{"formula": "MnAu3Zn4", "sg": "I4/mmm", "xc": "r2SCAN+SOC", "orbital moment μ_L of Mn for spins parallel to the c axis [μB]": 0.023, "orbital moment μ_L of Mn for spins parallel to the a axis [μB]": -0.002}
{"formula": "intermetallic VNi6Ir", "sg": "Amm2", "case": "193Ir Mössbauer spectrum", "xc": "r²SCAN", "Ir Mössbauer ΔE_Q [mm/s]": -1.24, "electric field gradient V_zz at Ir [×10²¹ V/m²]": -7.54, "EFG asymmetry parameter η at the Ir site": 0.66}
{"formula": "stannite CdAg2GeSe4", "case": "substitutional cobalt impurity at the germanium site", "xc": "HSE06", "(0/-1) defect level above the top of the valence band [eV]": 0.20, "(0/-1) defect level below the bottom of the conduction band [eV]": 0.67, "(-1/-2) defect level above the top of the valence band [eV]": 0.59, "(-1/-2) defect level below the bottom of the conduction band [eV]": 0.29}
{"formula": "potassium sodium gold arsenide KNa3Au2As2", "sg": "Pm", "xc": "r2SCAN shifted to the HSE06 gap", "computed optical absorption onset relative to E_g [eV]": 0.35, "optical absorption coefficient for vertical transitions at a wavelength of 589 nm [per μm]": 22}
{"formula": "La2Si2O7", "sg": "P21/c", "case": "electrons", "xc": "HSE06+SOC", "S at carrier concentration 1e+21 cm⁻³ and T = 300 K [uV/K]": -40}
{"formula": "WSe2 (tungsten(IV) selenide)", "sg": "P-6m2", "case": "holes", "xc": "HSE06+SOC", "maximum PF/τ at 300 K [×10¹⁰ W/(m K² s)]": 11, "maximum PF/τ at 600 K [×10¹⁰ W/(m K² s)]": 25, "maximum PF/τ at 900 K [×10¹⁰ W/(m K² s)]": 38}
{"formula": "V3PdAu", "sg": "I4mm", "xc": "r²SCAN", "remark": "The state that began with all its spins parallel has lost its moments, and lies 35 meV per spin above this order in r2SCAN, which is far less than parallel spins do in the model. So its spins don't follow the model, and none of these values can be relied on", "Neel temperature [K]": 522, "T_MFA [K]": 848, "Weiss temperature θ_W [K]": -147, "magnon bandwidth [meV]": 489, "spin-wave velocity v_sw (maximum) [km s⁻¹]": 92}
{"formula": "intermetallic Sc8IrGa2", "sg": "C2/m", "xc": "r²SCAN", "electric field gradient V_zz at Ir [×10²¹ V/m²]": 15.5, "EFG asymmetry parameter η at the Ir site": 0.83, "magnitude of C_Q(Ir) [MHz]": 306, "frequency of the uppermost Ir NQR line [MHz]": 170}